Calculated properties

Sn2NiCo6Si2 in P3m1 by mBEEF -> density of states within about 0.4 eV of the Fermi level 0.595 states/eV per atom, spin polarisation near the Fermi level -22.62 %, largest spin moment on one atom 1.684 μB